DFT results

Compound, Space group, Case, Theory, Remark, Result
4H-silicon carbide, -, "As replacing Si next to Cl replacing C, 4H polytype, charge +1, spin 1/2, on the hexagonal site of C and the hexagonal site of Si, about Cs symmetry, nucleus: Si with 4 C at 1.89 to 1.90 Å, 2.65 Å from the atom with the most spin", DD-PBE0 on HSE06 geometries, the isotropic part lacks core polarization, isotropic hyperfine constant a(²⁹Si) 0.26 MHz; A_dip(²⁹Si) (A∥ = A_iso + 2A_dip) -1.45 MHz
uncovered (0001) face of cobalt, -, "surface Co atom (bonded to 9 Co, and to N of the adsorbate; 0.2 Å above the adsorbate-free surface's top heavy atom) beside intact adsorbed HNMe2, surface coverage 1.19 nm⁻²", r²SCAN ΔSCF on r²SCAN+rVV10 geometries, "its lab check passed, but had no case like this; its calibration, in a metal, may not carry over; about the mean of a spin-split line", Co 2p3/2 core-level binding energy relative to E_F (calibrated against one experimental peak) 778.34 eV
molybdenum phosphide, P6̄m2, "WC-type phase, stretched in the [0001] direction under uniaxial stress conditions", r2SCAN, past the first instability in r2SCAN, Cauchy stress at 17.5% tensile strain 38.9 GPa; Cauchy stress at 20% tensile strain 41.1 GPa; Cauchy stress at 22.5% tensile strain 42.6 GPa; Cauchy stress at 25% tensile strain 44.4 GPa; Cauchy stress at 27.5% tensile strain 46.3 GPa; Cauchy stress at 30% tensile strain 48.2 GPa
SiH₂(NH₂)-SiH₃ in water, -, "starting structure, before any attack on the bond at the dash", ωB97M-V/SMD//B3LYP-D4, -, Si(central)–Si(leaving) Wiberg index 0.95; net atomic charge of the silicon centre from intrinsic atomic orbitals 0.80 e; intrinsic atomic orbital (IAO) charge of the departing silicon 0.33 e; highest occupied orbital eigenvalue ε_H -9.054 eV; energy of the lowest unoccupied molecular orbital (which may be diffuse) 1.137 eV
gas-phase oxidative addition Ir(EtCp)(CO) + H2O → IrH(EtCp)(OH)(CO), -, -, PW6B95-D3(BJ)//ωB97X-D3(BJ), the same calculation in ωB97M-V missed its lab check on activation energies; strong spin-orbit coupling is left out, enthalpy of the singlet transition state relative to the separated reactants at 298 K -28.7 kJ mol⁻¹
BP (F-43m) with 3.12% of the P atoms replaced by Ge (1.3×10²¹ cm⁻³), -, "periodic dopants in the neutral charge state, lattice vectors of the r2SCAN-relaxed undoped host, spin-orbit effects omitted", LAK on r²SCAN geometries, not checked against measurements, doping-induced shift of the lowest sublevel of the split valence band edge -1.076 eV; SW of the lowest VBM sublevel 8 %; E_v(doped) − E_v(undoped) for the second-lowest sublevel of the split edge 0.210 eV; spectral weight of the second-lowest VBM-derived level 91 %
bond cleavage in SiHCl₃* giving SiCl₃* + H* on Si-terminated C54-TiSi₂(111) after preadsorption of 8.8 Br atoms nm⁻², -, surface cell area 1.36 nm², RPBE//rev-vdW-DF2, the layer has a lower arrangement that the search missed; the surface itself rearranges; the search may have missed a lower arrangement of the layer; may include a further rebuilding of the surface; the layer is metastable, apparent activation energy relative to the gas-phase reactant 2.42 eV
adsorbed Rh(C₂H₄)₂(acac) on rhodium (111) carrying 10.2 H adatoms/nm², -, "1.57 nm² cell, acac: acetylacetonate", rev-vdW-DF2, this method missed its lab check on clean surfaces, binding energy to the surface (negative if bound) -2.12 eV
amorphous gallium zinc oxide with an atomic Ga:Zn ratio of 1:1, -, "Ga atom (bonded to 4 O; 2.39 Å from the defect) at interstitial H (charge +1; as a hydroxyl; nearest metals Ga at 2.4 Å, Ga at 2.5 Å, Ga at 2.6 Å, Zn at 2.9 Å and Zn at 3.1 Å)", r2SCAN, "not checked against measurements; a learned potential made the glass; includes a lasting rearrangement of the glass; without the cell's charged background, about 0.2 eV higher per unit of positive charge; with the core hole its sign may differ", "ΔE_B(Ga 1s, initial state) with respect to the pristine-film Ga average 0.07 eV; initial-state chemical shift of the Ga 1s XPS binding energy from the same atom's defect-free value 0.01 eV"
the aqueous cleavage of the Si-O bond of Si(CH2CH2CF3)(OH)2-OSiH3 (a cluster model of a low-k film or a silane's monolayer) by HF, -, "3 further explicit waters, etchant at 1 mol/L, an alternative to the lowest path found, associative path", ωB97M-V/SMD//B3LYP-D4, this method missed its lab check, Gibbs free energy barrier at 25 °C (largest rise from the reactants or any preceding minimum) 68.1 kJ mol⁻¹
amorphous Ga2O3, -, "O atom (of a hydroxyl; neighbours Ga at 1.91 Å (which has 4 O), Ga at 2.05 Å (6 O), Ga at 2.30 Å (6 O); H at 0.976 Å; 0.98 Å from the defect) at interstitial H (charge +1; as a hydroxyl; nearest metals Ga at 2.3 Å, Ga at 2.4 Å, Ga at 2.7 Å, Ga at 2.7 Å and Ga at 3.0 Å)", LAK ΔSCF on r²SCAN geometries, "a learned potential made the glass; without the cell's charged background, about 0.2 eV higher per unit of positive charge", "O 1s chemical shift in binding energy, referenced to the average of all O sites in the defect-free film 1.86 eV"
m-hafnia, -, "Ba replacing Hf next to Nb replacing Hf, energetically preferred configuration in each charge state", HSE06, not checked against measurements, "transition level ε(-2/-1) measured from the VBM 4.26 eV; pressure derivative of the (-1/-2) level position above the valence-band maximum 7 meV/GPa; shift per unit pressure of the (-1/-2) trap depth measured from the conduction band edge, E_C − E_T -7 meV/GPa"